Computed values

Calculations on the aqueous equilibrium [In(C₆H₄O₂)₂(H₂O)₂]⁻ + C₆H₄O₂²⁻ ⇌ [In(C₆H₄O₂)₃]³⁻ + 2 H₂O (ligand, in any protonation state: catecholate) with PBE0-D3(BJ)/SMD//B3LYP-D4 with 12 explicit outer waters (remark: the same calculation in ωB97M-V/SMD missed its lab check; the method's mean absolute error on like measurements is 3.3 log units) yield a log10 of the binding constant at 25 °C of 10.3.
With ωB97M-V/SMD//B3LYP-D4 with no outer waters, we obtain for the aqueous equilibrium [Cr(C2O4)(H2O)4]⁺ + C2O4²⁻ ⇌ [Cr(C2O4)2(H2O)2]⁻ + 2 H2O (ligand, in any protonation state: oxalate) (remark: this method missed its lab check; the method's mean absolute error on like measurements is 9.3 log units; a structure keeps a stray imaginary mode) a log10 of the binding constant at 25 °C of 20.6 and a standard Gibbs energy of reaction at 25 °C of -117.4 kJ/mol.
With ωB97M-V/SMD//B3LYP-D4 with 12 explicit outer waters, we obtain for the aqueous equilibrium [Mn(H2O)6]³⁺ + H3SiO4⁻ ⇌ [Mn(H3SiO4)(H2O)5]²⁺ + H2O (ligand, in any protonation state: silicate) (remark: this method missed its lab check; the method's mean absolute error on like measurements is 2.5 log units) a log10 of the binding constant at 25 °C of 13.0 and a standard Gibbs energy of reaction at 25 °C of -74.3 kJ/mol.
With ωB97M-V/SMD//B3LYP-D4 with no outer waters, we obtain for the aqueous equilibrium [Hg(C2H7NO)(H2O)3]²⁺ + C2H7NO ⇌ [Hg(C2H7NO)2]²⁺ + 3 H2O (ligand, in any protonation state: ethanolamine) (remark: this method missed its lab check; the method's mean absolute error on like measurements is 9.3 log units) a log10 of the binding constant at 25 °C of 14.6 and a standard Gibbs energy of reaction at 25 °C of -83.2 kJ/mol.
Calculations on the aqueous equilibrium [Ce(H2O)8]³⁺ + C6H15NO3 ⇌ [Ce(C6H15NO3)(H2O)5]³⁺ + 3 H2O (ligand, in any protonation state: triethanolamine) with ωB97M-V/SMD//B3LYP-D4 with no outer waters (remark: this method missed its lab check; the method's mean absolute error on like measurements is 9.3 log units) yield a log10 of the binding constant at 25 °C of 7.3 and a standard Gibbs energy of reaction at 25 °C of -41.4 kJ/mol.
Calculations on [Ce(H₂O)₈]³⁺(aq) + C₃H₆NO₂⁻(aq) ⇌ [Ce(C₃H₆NO₂)(H₂O)₇]²⁺(aq) + H₂O (ligand, in any protonation state: L-alaninate) with LC-ωPBE-D3(BJ)/SMD//B3LYP-D4 with no outer waters (remark: the same calculation in ωB97M-V/SMD missed its lab check; the method's mean absolute error on like measurements is 10.4 log units) yield a log10 of the binding constant at 25 °C of 10.2.
Calculations on the complexation equilibrium [Cr(H₃SiO₄)(H₂O)₅]²⁺ + H₃SiO₄⁻ ⇌ [Cr(H₃SiO₄)₂(H₂O)₄]⁺ + H₂O in water (ligand, in any protonation state: silicate) with r2SCAN-D4/SMD//B3LYP-D4 with no outer waters (remark: the same calculation in ωB97M-V/SMD missed its lab check; the method's mean absolute error on like measurements is 10.1 log units) yield a log10 of the binding constant at 25 °C of 18.9.
Calculations on the aqueous ligand exchange [Hg(H₂O)₆]²⁺ + Br⁻ → [HgBr(H₂O)₅]⁺ + H₂O with ωB97M-V/SMD//B3LYP-D4 with 12 explicit outer waters (remark: this method missed its lab check; the method's mean absolute error on like measurements is 2.5 log units) yield a log10 of the binding constant at 25 °C of 8.0 and a standard Gibbs energy of reaction at 25 °C of -45.8 kJ/mol.